Calculated properties

Formula  System  Method  Remark  Result
InCl3 on the hydroxylated (0001) face of alpha-phase Al2O3 bearing 15.3 bridging OH nm⁻²  0.73 intact molecules per nm²  r²SCAN+rVV10  -  shortest bond from adsorbate In to surface O 2.26 Å; shortest donor-H-to-acceptor distance in O-H···Cl hydrogen bonds from the surface 2.08 Å; largest Δd(In-Cl) on adsorption 0.146 Å
In(NMe2)3 adsorbed on bare β-Ga2O3(010)  0.73 intact molecules per nm²  r²SCAN+rVV10  the surface is metastable, as it has a lower form  shortest bond from adsorbate In to surface O 2.08 Å; shortest bond from adsorbate N to surface Ga 1.98 Å; largest Δd(In-N) on adsorption 0.365 Å; largest Δd(C-N) on adsorption 0.038 Å; largest Δd(C-H) on adsorption -0.011 Å